Computed values

At the r2SCAN+U level, Na6CrCl8 (space group I4/mmm) shows a magnetic moment of 0.27 μB per atom. At the DFT-r2SCAN level, Pb2CdPtO6 (space group Cmmm) shows a magnetic moment of 0.01 μB per atom. According to DFT-r2SCAN, Ru2MnGa (space group P4/mmm) has a magnetic moment of 0.00 μB per atom. At the DFT-r2SCAN level, Sr2BiPdO6 (space group P2_1/c, #14) shows a magnetic moment of 0.00 μB per atom. At the r2SCAN+U level, wurtzite MnO (space group P63mc) shows a magnetic moment of 0.00 μB per atom. According to DFT-r2SCAN, Eu2(CO3)2(C2O4)·2H2O (space group Amm2, #38) has a magnetic moment of 0.00 μB per atom. According to r2SCAN+rVV10, NaTlNpBr6 (space group P-31c, #163) has a magnetic moment of 0.33 μB per atom. At the DFT-r2SCAN level, NbNi4Ir (space group F-43m) shows a magnetic moment of 0.29 μB per atom. According to r2SCAN+U, RaPuO4 (space group Pbcm, #57) has a magnetic moment of 0.33 μB per atom. According to r2SCAN+rVV10, C26H16CuN4O4 (space group P-1, #2) has a magnetic moment of 0.02 μB per atom. At the r2SCAN+rVV10 level, Y2Ag2USe6 (space group P-1) shows a magnetic moment of 0.18 μB per atom. According to DFT-r2SCAN, NiCd (space group Fd-3m, #227) has a magnetic moment of 0.23 μB per atom. At the r2SCAN+U level, cubic Cr3B7O13Cl shows a magnetic moment of 0.00 μB per atom. At the r2SCAN+rVV10 level, NiCo3Te8 (space group R-3m, #166) shows a magnetic moment of 0.00 μB per atom. At the DFT-r2SCAN level, Hf2CrPd9 (space group P4/mmm, #123) shows a magnetic moment of 0.00 μB per atom. At the DFT-r2SCAN level, CsIr(PO4)2 (space group C2/m, #12) shows a magnetic moment of 0.00 μB per atom.